Computed values

We ran RPBE//rev-vdW-DF2 on the reaction Si2* → 2 Si* on Si-terminated MnP-type RhSi(011) (axes b < a < c) and found that its ETS − EIS, with the adsorbed reactant as initial state is 0.07 eV.

We ran r²SCAN+rVV10 on the reaction O-H* + MoCp2H2 → O-MoH(C5H5)2* + H2 (MoCp2H2 = bis(cyclopentadienyl)dihydridomolybdenum) on amorphous SiO2 with 4.1 OH per nm² (1.45 nm² cell) (remark: one patch of a glass that a learned potential made; the reference surface relaxed to a lower form; the slab has a lower form; the surface rearranged as it relaxed) and found that its H-H separation at the saddle point (bond formed in the reaction) is 0.76 Å, its dTS(Mo–O) of the bond formed in the reaction is 2.92 Å, its dTS(O–H) of the bond cleaved in the reaction is 2.14 Å, its dTS(Mo–H) of the bond cleaved in the reaction is 2.48 Å, its lower bound on the imaginary frequency of the transition state is 393 cm-1 and its ZPE(TS) − ZPE(separated reactants) is -0.06 eV.